With DFT (PBEsol), we obtain for EuMoCoP<sub>2</sub> (space group I-4m2) an incompressibility of 90 GPa. Calculations on WRuCoCu (space group Pmmm) with HSE06 hybrid DFT yield a wavenumber of the lowest-lying optical phonon at the Brillouin zone centre (negative if imaginary) of 97.74 1/cm. With HSE06 hybrid DFT, we obtain for NaAgIn2S2Te2 (space group C2) an electron band mass of 0.17 m0. With HSE06 hybrid DFT, we obtain for Ba<sub>2</sub>AuCu (space group R3m) (-2.4% [1-100] uniaxial strain) a calculated band gap of 0.0 eV. Calculations on rock-salt MgSe (space group Fm-3m) (+3.6% [001] uniaxial strain) with r2SCAN+D3(BJ) (remark: without LO-TO splitting) yield a highest optical phonon frequency at Γ of 211 1/cm. Calculations on Na<sub>3</sub>Cd<sub>2</sub>Cl<sub>7</sub> (space group I4/mmm) with r2SCAN+D3(BJ) yield a formation energy from the elements of -1.6 eV/atom. With r2SCAN meta-GGA, we obtain for SrSi<sub>2</sub> (space group P6<sub>3</sub>mc) (in the unit cell of BaSi<sub>2</sub>) an average nearest-neighbor distance of 2.748 Å and an average distance from the Sr site to its 16 nearest neighbors of 3.715 Å. Calculations on La<sub>3</sub>SbBiAs (space group C2/c) (P = 2 GPa) with HISS+SOC yield a D(E) averaged from about 0.4 eV below to about 0.4 eV above E<sub>F</sub> of 0.116 states/eV per atom. With r2SCAN+D3(BJ), we obtain for VN<sub>2</sub>S<sub>6</sub> (space group R3) (remark: without LO-TO splitting) a highest optical phonon frequency at Γ of 772 1/cm. With rVV10, we obtain for V3S2 (space group I4/mmm) an incompressibility of 77 GPa. Calculations on In<sub>2</sub>GaAlP<sub>4</sub> (space group P3m1) (P = 4 GPa) with optB88-vdW yield an average volume per atom of 23 Å³/atom. With optPBE-vdW, we obtain for ZnAlAsO (space group Pca21) a formation energy from the elements of -1.1 eV/atom. With r2SCAN meta-GGA, we obtain for W3Zn2CdGa6 (space group Fmmm) a density ρ of 11.09 g/cc, an average nearest-neighbor distance of 2.652 Å, a lattice parameter a of 5.390 Å, a lattice parameter b of 8.352 Å, a c-axis length of 16.14 Å and an average distance from the Ga site to its 12 nearest neighbors of 2.781 Å. With rev-vdW-DF2+U, we obtain for Sc<sub>3</sub>VO<sub>4</sub>Br<sub>4</sub> (space group Fmm2) a largest single-site spin moment (m<sub>max</sub>) of 1.912 μ_B. With DFT (PBEsol), we obtain for Sc<sub>3</sub>AlN<sub>4</sub> (space group Pm-3m) (-2.25% [001] uniaxial strain) a ΔE vs. the undeformed cell of 6.944 meV/atom and a longitudinal stress in uniaxial tension (+) or compression (−) of -9.493 GPa. With PET-OMAD-S (machine-learned potential), we obtain for LaMo<sub>2</sub>Si<sub>2</sub>C (space group P4/mmm) (remark: without LO-TO splitting) a highest optical phonon frequency at Γ of 582 1/cm. With DFT (PBEsol), we obtain for TiCu<sub>4</sub>Al<sub>3</sub> (space group I4/mmm) a formation energy from the elements of -0.2 eV/atom. With HSEsol, we obtain for ScIn3 (space group I4/mmm) a calculated band gap of 0.0 eV. Calculations on CdInSbSe (space group R3m) with HSE06 hybrid DFT yield an average volume per atom of 32 Å³/atom. With r2SCAN+rVV10, we obtain for HfV<sub>2</sub>S<sub>2</sub>Se<sub>4</sub> (space group P3m1) a magnetization M of 0.2 μB/atom. With DFT (PBEsol), we obtain for Pt<sub>5</sub>In (space group P-62m) (biaxial ε<sub>∥</sub> = -1.6%, (0001) plane) a wavenumber of the lowest-lying optical phonon at the Brillouin zone centre (negative if imaginary) of 54.47 1/cm. Calculations on C<sub>3</sub>BrN (space group P2<sub>1</sub>/m) with rVV10 (remark: doubtful) yield a m<sub>h</sub>* (harmonic average over directions) of 1.373 m0. With CHGNet 0.3.0 (machine-learned potential), we obtain for BaVO2 (space group R-3m) (remark: not the ground state) a Voigt–Reuss–Hill shear modulus of 46.63 GPa, a Hill Young's modulus E<sub>H</sub> of 120.5 GPa, an elastic constant C<sub>11</sub> of 148.7 GPa, an elastic constant C<sub>12</sub> of 44.05 GPa, an elastic constant C<sub>13</sub> of 86.15 GPa and an elastic constant C<sub>33</sub> of 157.5 GPa. With PET-OMAD-S (machine-learned potential), we obtain for VW4 (space group R-3m) an incompressibility of 271 GPa.